First-principles data

Q: What does HSE06 give for a vanadium atom occupying a Ga lattice site in 3C-gallium(III) phosphide (1/27 substitution)?
A: The cell spin magnetic moment is 2 μB and the maximum atom-resolved spin moment is 1.825 μB.

Task: estimate the LDA (VWN) result for Pd substituting for Si (site 1 of 4) in 8H-SiC (space group P63mc) (12.5% Pd) (remark: doubtful).
Answer: cell spin magnetic moment 0.171 μB and maximum atom-resolved spin moment 0.055 μB

Task: estimate the rVV10 result for a vanadium atom occupying a Ge lattice site in Ge2As2Te5 (space group P-3m1, No. 164) (1/8 substitution).
Answer: cell spin magnetic moment 3 μB and maximum atom-resolved spin moment 2.514 μB

Task: estimate the r2SCAN result for the neutral Zr vacancy in a sheet of ZrBrCl (36-atom simulation cell).
Answer: cell spin magnetic moment 2 μB and maximum atom-resolved spin moment 0.343 μB

Task: estimate the LDA result for a vanadium atom occupying a Sn lattice site in calcium orthostannate (space group Imma, No. 74) (1/4 substitution).
Answer: cell spin magnetic moment 1 μB and maximum atom-resolved spin moment 1.081 μB

Q: What does r2SCAN+rVV10 give for a Mo atom occupying a Ga lattice site (4-fold site) in α-Ga4GeO8 (with 12.5% molybdenum) (remark: doubtful: the cells may differ in a second way, such as a distortion that only some of them made, so their differences needn't come from the stated change)?
A: The cell spin magnetic moment is 2.958 μB and the maximum atom-resolved spin moment is 1.757 μB.

Task: estimate the r2SCAN+rVV10 result for a Cr atom occupying a Si lattice site in pyrochlore-type indium disilicate (1/8 substitution).
Answer: cell spin magnetic moment 2 μB and maximum atom-resolved spin moment 1.787 μB

Q: What does r2SCAN+rVV10 give for P substituting for Te (site 2 of 2) in Cd5ZnS4Te2 (space group P3m1) (1 in 8) (remark: doubtful: the moment doesn't fit the electron count, so bands are partly filled on this k-mesh)?
A: The cell spin magnetic moment is 0.556 μB and the maximum atom-resolved spin moment is 0.120 μB.

Task: estimate the r2SCAN result for a C atom occupying an O lattice site (4-fold site) in orthorhombic perovskite YGaO3 (1/24 substitution).
Answer: cell spin magnetic moment 2 μB and maximum atom-resolved spin moment 1.095 μB

Q: What does r2SCAN+rVV10 give for the neutral Tl vacancy (10-fold site) in Tl3CoCl5 (space group I4/mcm, No. 140) (36-atom simulation cell)?
A: The cell spin magnetic moment is 13 μB and the maximum atom-resolved spin moment is 2.605 μB.

Task: estimate the r2SCAN+rVV10 result for a neutral Al-on-Mn antisite (next to 4 Fe and 4 Mn) in Mn2FeAl (space group F-43m, No. 216) (32-atom simulation cell) (remark: doubtful: a reported test of magnetic order or of stability may not show what is said of it).
Answer: cell spin magnetic moment 67.29 μB and maximum atom-resolved spin moment 3.507 μB

Task: estimate the PBEsol result for a Si atom occupying a B lattice site in AlBN2 (space group P3m1, No. 156) (1/9 substitution).
Answer: cell spin magnetic moment 1 μB and maximum atom-resolved spin moment 0.112 μB

Task: estimate the PBEsol result for a Nb atom occupying a W lattice site (next to 6 Te) in ordered WS0.5Te1.5 (space group P-3m1, No. 164) (with 25% niobium) (remark: doubtful: the moment doesn't fit the electron count, so bands are partly filled on this k-mesh).
Answer: cell spin magnetic moment 0.651 μB and maximum atom-resolved spin moment 0.444 μB

Task: estimate the HSE06 result for a neutral Eu vacancy in Eu2Sn2O7 (space group Fd-3m) (44-atom cell).
Answer: cell spin magnetic moment 39 μB and maximum atom-resolved spin moment 5.968 μB

Task: estimate the r2SCAN+D3(BJ)-ATM result for a Si atom occupying a P lattice site (next to 4 Al) in In2Al5P3As4 (space group R3m, No. 160) (1/9 substitution) (remark: doubtful).
Answer: cell spin magnetic moment 1 μB

Task: estimate the PBEsol result for a neutral Se-on-Pb antisite (site 3 of 4) in Pb4SnSe4Te (space group Cm, No. 8) (30-atom simulation cell) (remark: doubtful).
Answer: cell spin magnetic moment 0.212 μB and maximum atom-resolved spin moment 0.044 μB